First-principles data

crystal	space group	measured	method	remark	result
rhombohedral ordered Na3Sr0.5Ca0.5Fe2P3O12	R-3	-	r2SCAN+U	-	largest atomic moment 3.47 μB; magnetisation 0.00 T; lead of parallel spins over the best other order -4 meV per magnetic atom
RuIr2O6	P42/mnm	-	r2SCAN	-	largest atomic moment 0.55 μB; magnetisation 0.03 T; size of the spin polarisation at Fermi level 3 %; lead of parallel spins over the best other order 11 meV per magnetic atom
cubic Fe8Co7Ni	Pm-3m	-	r2SCAN	-	largest atomic moment 3.10 μB; magnetisation 2.41 T; size of the spin polarisation at Fermi level 52 %; lead of parallel spins over the best other order 105 meV per magnetic atom
C15 PuCo2	Fd-3m	-	r2SCAN	-	largest atomic moment 5.07 μB; magnetisation 0.77 T; size of the spin polarisation at Fermi level 92 %
Pb4Bi3Fe2Cr3O16	C2	-	r2SCAN+U	-	largest atomic moment 3.71 μB; magnetisation 0.00 T; lead of parallel spins over the best other order -36 meV per magnetic atom
CsMo2O6	R3m	-	r2SCAN+rVV10	the magnetic order is undecided	largest atomic moment 0.29 μB; magnetisation 0.00 T
ordered lithium ferrite (LiFe5O8)	-	saturation magnetisation = 0.39 T (saturation)	r2SCAN	-	largest atomic moment 3.78 μB; magnetisation 0.41 T; lead of parallel spins over the best other order -394 meV per magnetic atom
orthorhombic FeGa2N3	Pmn21	-	r2SCAN	-	largest atomic moment 3.36 μB; magnetisation 0.00 T
triclinic SrCo2(AsO4)2	P-1	-	r2SCAN+U	-	largest atomic moment 2.58 μB; magnetisation 0.00 T; lead of parallel spins over the best other order -5 meV per magnetic atom
rutile-type OsO2	-	-	HSE06	-	largest atomic moment 0.88 μB; magnetisation 0.00 T
orthorhombic TiSF	Pmmn	-	r2SCAN+rVV10	-	largest atomic moment 0.39 μB; magnetisation 0.00 T; lead of parallel spins over the best other order -29 meV per magnetic atom
monoclinic SrLaO2(O2)	Cm	-	r2SCAN	the magnetic order is undecided	largest atomic moment 0.31 μB; magnetisation 0.12 T; lead of parallel spins over the best other order 0.0 meV per magnetic atom
orthorhombic CaNbO3	-	-	HSE06	-	largest atomic moment 0.42 μB; magnetisation 0.00 T
Ni3WO6	R3	-	r2SCAN+U	-	largest atomic moment 1.68 μB; magnetisation 0.00 T; lead of parallel spins over the best other order -7 meV per magnetic atom
MgAlCrO4	Imma	-	r2SCAN+U	-	largest atomic moment 2.44 μB; magnetisation 0.00 T; lead of parallel spins over the best other order -16 meV per magnetic atom
tetragonal K2FeAlO4	I-4	-	r2SCAN+U	-	largest atomic moment 3.79 μB; magnetisation 0.00 T; lead of parallel spins over the best other order -3 meV per magnetic atom
monoclinic Cu2NiTiO4	C2/c	-	r2SCAN+U	-	largest atomic moment 1.67 μB; magnetisation 0.00 T; lead of parallel spins over the best other order -2 meV per magnetic atom
Ta2NiBe3	R-3m	-	r2SCAN	-	largest atomic moment 0.36 μB; magnetisation 0.24 T; size of the spin polarisation at Fermi level 36 %; lead of parallel spins over the best other order 8 meV per magnetic atom
cubic V3PtN	Pm-3m	-	r2SCAN	-	largest atomic moment 0.91 μB; magnetisation 0.00 T; size of the spin polarisation at Fermi level 0.00 %; lead of parallel spins over the best other order -45 meV per magnetic atom
trigonal LiCr(SeO3)2	P3	-	r2SCAN+U	-	largest atomic moment 2.43 μB; magnetisation 0.00 T; lead of parallel spins over the best other order -4.1 meV per magnetic atom
monoclinic MoO(PO4)	Cc	-	r2SCAN+U	-	largest atomic moment 0.43 μB; magnetisation 0.00 T; lead of parallel spins over the best other order -6 meV per magnetic atom
monoclinic BaC	C2/m	-	r2SCAN	-	largest atomic moment 0.05 μB; magnetisation 0.00 T; size of the spin polarisation at Fermi level 0.00 %
cubic CuMn3Se4	P-43m	-	r2SCAN	the magnetic order is undecided	largest atomic moment 4.24 μB; magnetisation 0.86 T; size of the spin polarisation at Fermi level 100 %; lead of parallel spins over the best other order 0.0 meV per magnetic atom
rhombohedral Cd2FeNbO6	R3	-	r2SCAN+U	-	largest atomic moment 3.98 μB; magnetisation 0.00 T; lead of parallel spins over the best other order -16 meV per magnetic atom
monoclinic SrLaFeMoO6	P21	-	r2SCAN	-	largest atomic moment 3.67 μB; magnetisation 0.28 T; size of the spin polarisation at Fermi level 100 %; lead of parallel spins over the best other order 8 meV per magnetic atom
orthorhombic Ba4InO	Cmcm	-	optB86b-vdW	-	largest atomic moment 0.05 μB; magnetisation 0.05 T; size of the spin polarisation at Fermi level 33 %
Nb3I8	P3m1	-	r2SCAN+D4	-	largest atomic moment 0.20 μB; magnetisation 0.00 T; lead of parallel spins over the best other order -3 meV per magnetic atom
SnMoO4	Cmmm	-	r2SCAN	-	largest atomic moment 1.03 μB; magnetisation 0.00 T; lead of parallel spins over the best other order -30.4 meV per magnetic atom
cubic Ti3AuN	Pm-3m	-	PBEsol	the magnetic order is undecided	largest atomic moment 0.10 μB; magnetisation 0.08 T; size of the spin polarisation at Fermi level 34 %; lead of parallel spins over the best other order 1 meV per magnetic atom
trigonal Mn2Cu4Ga9	P-3m1	-	r2SCAN	-	largest atomic moment 3.02 μB; magnetisation 0.00 T; size of the spin polarisation at Fermi level 0.00 %; lead of parallel spins over the best other order -56 meV per magnetic atom
monoclinic Na3MgFe2(PO4)3	C2/c	-	r2SCAN+U	-	largest atomic moment 3.43 μB; magnetisation 0.00 T; lead of parallel spins over the best other order -3.5 meV per magnetic atom
trigonal Ni2MnCl6	P-3m1	-	r2SCAN+U+rVV10	the magnetic order is undecided	largest atomic moment 4.46 μB; magnetisation 0.00 T; lead of parallel spins over the best other order -1 meV per magnetic atom